Crystal  Space group  System  Method  Remark  Result
zinc-blende GaAs  F-43m, no. 216  native As interstitial (As_{i}), most favourable atomic arrangement for each defect charge  HSE06  -  ΔE^f (q = -1, E_F = E_v, hydrostatic, ΔV/V_0 = -1.5%) 188 meV; ΔE^f (q = -1, E_F = E_v, hydrostatic, ΔV/V_0 = +1.5%) -185 meV; ΔE_f at -2% biaxial strain in the (001) plane, lowest-energy defect orientation, q = -1, E_F = E_VBM 10 meV; ΔE_f at +2% biaxial strain in the (001) plane, lowest-energy defect orientation, q = -1, E_F = E_VBM -579 meV; ΔE_form (-1% strain, uniaxial stress ∥ [110], q = -1, E_F at VBM, most stable orientation) -34 meV; ΔE_form (+1% strain, uniaxial stress ∥ [110], q = -1, E_F at VBM, most stable orientation) -142 meV
gas-phase reaction Hf(NMe2)3(OiPr) → Hf(NMe2)3 + OiPr  -  -  a collision-limit estimate on CCSD(T)//PBE0-D3(BJ)  not checked against measurements  log10 k_∞ (s⁻¹), upper bound, 200 °C -38.9; log10 k_∞ (s⁻¹), upper bound, 300 °C -28.7; log10 k_∞ (s⁻¹), upper bound, 400 °C -21.5
C1 W1  P-6m2, no. 187  Li dissolved, rich conditions defined by equilibrium with the elemental solids or by vacancy formation energies falling to zero, other intermetallic or compound phases disregarded  optB86b-vdW on r2SCAN geometries  not checked against measurements  equilibrium interstitial diffusion activation energy Q in the W-rich limit, measured from its lowest-energy site 5.06 eV; equilibrium interstitial diffusion activation energy Q in the C-rich limit, measured from its lowest-energy site 5.06 eV
Cl substituting for one Al atom at a depth of 2.2 Å in Al/Rh-terminated RhAl(110)  -  -  r2SCAN+rVV10 on rescaled rev-vdW-DF2 geometries  the same calculation in rev-vdW-DF2 missed its lab check on pure metals  E_f(Cl_Al) vs. HCl(g) − 0.5 H2(g) and solid Al 5.95 eV; E_seg (vs. equivalent site 4.3 Å deep, negative when this site is preferred) -0.69 eV
dissociation of adsorbed Al(CH3)3F into adsorbed Al(CH3)3 and F on the Al/Ir-terminated IrAl(110) surface  -  -  rev-vdW-DF2  this method puts whole depositions too far uphill; a bond is so stretched that an adsorbate may be little more than its pieces  energy change of the surface reaction, each species adsorbed on its own 0.79 eV
electrode reaction [SnCl3(OH)2(H2O)]⁻ + 2 H⁺ + 2 e⁻ = [SnCl3]⁻ + 3 H2O in water  -  -  ωB97M-V/SMD//B3LYP-D4 with 12 explicit outer waters  the method's mean absolute error on like measurements is 0.19 V  standard reduction potential vs. SHE 0.23 V
gaseous BCl(NEt2)⁺  -  singlet, cation of: chloro(diethylamido)boron  ωB97X-D3(BJ)  -  zero-point vibrational energy (ZPVE) 3.967 eV
alpha-quartz SiO2  P3221  interstitial O, charge -1, spin 1/2, about C1 symmetry, nucleus: Si with 5 O at 1.65 to 1.82 Å, 1.82 Å from the atom with the most spin  r2SCAN on HSE06 geometries  -  spin density integrated over the atom's Voronoi cell -0.011 electrons
clean molybdenum (110) surface  -  reaction [C5H7O2]* + Ru(tmm)(CO)3 → [C5H7O2]Ru(tmm)(CO)2* + CO (Ru(tmm)(CO)3 = tricarbonyl(trimethylenemethane)ruthenium) at a full inhibitor layer of acetylacetone (enol) (bound by Hacac → C5H7O2* + ½ H2; 3.3 per nm²), 10 Pa gas pressure, 1.54 nm² cell  transition-state theory on rev-vdW-DF2//r2SCAN+rVV10  not checked against measurements; a higher saddle may lie on the way; an unconfirmed saddle; with estimated vibrations  log10 of the site-normalized net reaction rate in s⁻¹ at 150 °C, with competing channels neglected -31.6; log10 of the site-normalized net reaction rate in s⁻¹ at 250 °C, with competing channels neglected -26.1; log10 of the site-normalized net reaction rate in s⁻¹ at 350 °C, with competing channels neglected -22.4
diamond cubic Si  -  complex of Ge on a lattice site and the O interstitial (Ge_{Si}–O_{i}), charge 0, C1 but nearly Cs symmetry, local vibrational mode: the highest of 2, an asymmetric Si-O-Si stretch  HSE06 at r2SCAN's lattice  -  harmonic wavenumber for a supercell of 64 lattice sites with single-k-point sampling 1146 cm^-1
slab model of the monoclinic HfO2 (011) surface (P21/c, free-standing, 8 cation layers)  -  3 O removed per 37 Å² of each surface, with 2 F added in place of each  r2SCAN+rVV10  the same calculation in HSE06 missed its lab check; the k-mesh can miss a band edge  bulk-referenced ionization potential (average of the two surfaces) 9.75 eV
clean copper (111) surface  -  reaction Ru(tmm)(CO)3 → Ru(tmm)(CO)2* + CO* (Ru(tmm)(CO)3 = tricarbonyl(trimethylenemethane)ruthenium) at a full inhibitor layer of 2,2,6,6-tetramethyl-3,5-heptanedione (enol) (bound by Hthd → C11H19O2* + ½ H2; 1.3 per nm²), less one molecule per cell,, 10 Pa gas pressure, 1.48 nm² cell  transition-state theory on r2SCAN+rVV10  not checked against measurements; an unconfirmed saddle; the inhibitors move aside, over an unknown barrier; with estimated vibrations  Arrhenius activation energy referenced to the adsorbed state at 250 °C 0.47 eV; lg(A/s⁻¹) for the forward reaction of the adsorbed reactant, T = 250 °C 13.1; log10 of the forward rate constant from the adsorbed state (s⁻¹) at 250 °C 8.6; log10 k_r (reverse reaction, k_r in s⁻¹) at 250 °C 4.1; log10 of the forward turnover frequency in s⁻¹ at 250 °C, neglecting the reverse reaction 4.2
amorphous In-Ga-Zn oxide (In:Ga:Zn = 1:2:1)  -  Zn atom (neighbours O at 1.91, 1.94, 1.97 and 1.99 Å; nearest metal Ga at 2.85 Å), defect-free, quenched sample 4  r2SCAN ΔSCF  not checked against measurements; a learned potential made the glass  Zn 2p core-level binding energy shift relative to the Zn average in the defect-free film -0.24 eV
the reaction Al(N(CH3)2)Cl2* → AlCl2* + N(CH3)2* on Al-terminated RuAl(100)  -  -  RPBE//rev-vdW-DF2  this method puts whole depositions too far uphill  energy change of the surface reaction, each species adsorbed on its own 0.94 eV
monoclinic (P21/c) ZrO2 with C on 6.25% of the cation sites  -  stress-free, one quasi-random Zr30C2O64 cell  LDA  -  one third of the trace of the static dielectric tensor at fixed strain 18.1; lowest principal low-frequency permittivity at constant strain, electronic plus ionic 15.9; intermediate principal static dielectric constant at constant strain 18.9; highest principal static relative permittivity at constant strain 19.6
Mn + Rb system (two neutral atoms in free space)  -  b = 0 trajectory on the lowest electronic state found, as a function of relative translational energy  scalar-relativistic LDA  not checked against measurements  minimum internuclear distance at a collision energy of 1000 eV 0.573 Å; minimum internuclear distance at a collision energy of 3000 eV 0.3958 Å
first intermediate formed when water, aided by NH3, cleaves the Si-N bond of the silicon nitride model cluster Si(OH)3-NH2 in aqueous solution  -  3 further explicit waters, etchant at 1 mol/L, associative path; at this point: adduct  B3LYP-D4/C-PCM  -  Si–N_LG distance (LG: leaving group) 2.035 Å
isolated Ir atom on suspended defect-free graphene, strained 4% biaxially in tension  -  -  HSE06+rVV10 on r2SCAN+rVV10 geometries  not checked against measurements  trans-sheet penetration energy barrier measured from the as-landed position 4.85 eV
bare TiN(100)  -  tetrakis(dimethylamido)hafnium adsorbed on a full inhibitor layer of aniline (bound by aniline → C6H6N* + ½ H2; 4.5 per nm²), 1.78 nm² cell  r2SCAN+rVV10  not checked against measurements; its electronic state is in doubt  E_ads of the molecule (negative = bound) -0.69 eV
gaseous YHCl2  -  name: dichlorohydridoyttrium  ωB97M-V//ωB97X-D3(BJ)  not checked against measurements  ionization energy without geometry relaxation 10.32 eV; ionization energy (adiabatic) 9.52 eV; EA (vertical) 1.05 eV; EA (adiabatic) 1.19 eV; anion vertical detachment energy 1.35 eV
fourth transition state in the aqueous cleavage of the Hf-O bond of Hf(OH)3-OHf(OH)3 (a cluster model of HfO2) by two HF  -  3 further explicit waters, etchant at 1 mol/L, its parts already together, a path on which the metal first binds the new group; at this point: Hf-O breaks  B3LYP-D4/C-PCM  -  Hf–O_LG distance (LG: leaving group) 3.068 Å; abs(ν_imag) 86 cm^-1
a-In–Ga–Zn–O with cation ratio In:Ga:Zn = 1:4:1  -  In atom (neighbours O at 2.09, 2.14, 2.24, 2.25, 2.37 and 2.39 Å; nearest metal Ga at 3.14 Å; 4.68 Å from the defect) at an O vacancy (charge +1; the missing O was bonded to 1 In, 2 Ga and 1 Zn; nearest metals Ga at 1.8 Å, In at 2.3 Å, Zn at 2.7 Å, Ga at 2.8 Å and Zn at 3.2 Å)  LAK on r2SCAN geometries  a learned potential made the glass; this form is never the stable one in HSE06  N_s↑ − N_s↓ in the atom's PAW sphere 0.003 electrons; p contribution to the atom's net spin in its projector augmented-wave (PAW) sphere 0.000 electrons; spin-up minus spin-down d occupation in the atom's PAW sphere 0.000 electrons
a-In–Ga–Zn–O with cation ratio In:Ga:Zn = 1:3:2  -  Zn atom (bonded to 4 O; 3.99 Å from the defect) at an O vacancy (charge +2; the missing O was bonded to 1 In, 1 Ga and 1 Zn; nearest metals Zn at 2.4 Å, In at 2.9 Å, Ga at 3.2 Å, Ga at 3.3 Å and Ga at 3.4 Å)  HSE06 on r2SCAN geometries  such values missed their lab check; a learned potential made the glass  ⁶⁷Zn quadrupole coupling C_Q (eQV_zz/h) 37.7 MHz
hydroxylated α-Al2O3(0001) with 15.3 bridging OH/nm²  -  reaction O-H* + SiH2(NEt2)2 → O-SiH2(NEt2)* + HNEt2 (first ligand exchange), 1.37 nm² surface cell  HSE06-D3(BJ)//r2SCAN+rVV10  not checked against measurements  binding energy before reaction (negative if bound) -0.90 eV; overall reaction energy, from separated reactants to separated products -0.89 eV; ΔE_rxn from the separated reactants to the separated products, at the most favourable site found -1.21 eV; reaction energy to the adsorbed product state, referenced to the separated reactants, before desorption -1.51 eV; desorption energy E_des (gaseous product) 0.63 eV
solid Al2(NEt2)2(tBu)Cl3  -  hypothetical P21/c molecular crystal with 4 formula units in the primitive cell, packing taken from the Ga analog  PBE0-D4//rev-vdW-DF2  the same calculation in rev-vdW-DF2 missed its lab check on differences between like compounds  energy of sublimation in the static-lattice approximation 107.0 kJ mol⁻¹; heat of sublimation at 298 K (approximated as static energy − 2RT) 102.0 kJ mol⁻¹; D4 dispersion correction to the static sublimation energy 113.8 kJ mol⁻¹
clean tungsten (110) surface  -  reaction HfCl4 → HfCl3* + Cl* at a full inhibitor layer of thiophene (bound by thiophene → C4H4S*; 2.7 per nm²), 10 Pa gas pressure, 1.48 nm² cell  transition-state theory on rev-vdW-DF2//r2SCAN+rVV10  not checked against measurements; from a constrained structure, not a true saddle; the product can fall back, so it assumes a further step that takes 1 s; with estimated vibrations  log10 of the site-normalized net reaction rate in s⁻¹ at 150 °C, with competing channels neglected -9.2; log10 of the site-normalized net reaction rate in s⁻¹ at 250 °C, with competing channels neglected -10.1; log10 of the site-normalized net reaction rate in s⁻¹ at 350 °C, with competing channels neglected -10.7
Al7 B1 N8  Cm, no. 8  Ge-for-Al substitution (Ge_{Al}), alloy with ordered site occupancy, 4b crystallographic site with 4 adjacent nitrogen atoms, 1.88 Å away on average  DD-RSH-CAM  a lower state may be missing; this method missed its lab check  transition level ε(+1/−1) measured from the VBM 4.58 eV; transition level ε(+1/−1) measured down from the CBM 1.33 eV
pristine (001) facet of C54-type TiSi2  -  Cl atom (bonded to Si; Cl-Si 2.09 Å) of intact adsorbed Si2Cl6, surface coverage 0.64 nm⁻²  r2SCAN+rVV10  the thin slab distorts; the surface is metastable, as it has a lower form; partly dissociated, with a bond stretched by over 18%; at best metastable, as a reacted form is lower; a bond of the surface opens  z − z(top heavy atom of the adsorbate-free surface) 4.0 Å
H2O(a) + Cl(a) → HCl(a) + OH(a) on TaSi2(10-12) (Si-terminated)  -  -  rev-vdW-DF2  not checked against measurements  energy change of the surface reaction, each species adsorbed on its own 0.42 eV
a-In–Ga–Zn–O with cation ratio In:Ga:Zn = 10:1:1  -  O atom (bonded to 4 In; 3.95 Å from the defect) at interstitial H (charge +1; as a hydroxyl; nearest metals Zn at 2.4 Å, In at 2.6 Å, Ga at 2.6 Å, In at 2.7 Å and In at 2.8 Å)  LAK on r2SCAN geometries  such values missed their lab check; a learned potential made the glass  ¹⁷O NMR quadrupolar coupling parameter C_Q 2.64 MHz
MnP-type NiSi  -  N interstitial (N_{i}), lowest-energy state along the hop path  r²SCAN  a rival form or path lies close; not checked against measurements  minimum principal component of the elastic dipole tensor (positive = expansive) 7.0 eV; intermediate eigenvalue of the elastic dipole tensor (positive for lattice expansion) 9.4 eV; maximum eigenvalue of the elastic dipole tensor P_ij (positive = expansive) 15.3 eV
reaction [MoO2(O2)2]²⁻ + H2O2 ⇌ [MoO(O2)3]²⁻ + H2O in aqueous solution  -  ligand, in any protonation state: peroxide  LC-ωPBE-D3(BJ)/SMD//B3LYP-D4 with no outer waters  not checked against measurements, and ωB97M-V/SMD's mean absolute error on binding constants is 8.1 log units  log K at 25 °C 1.0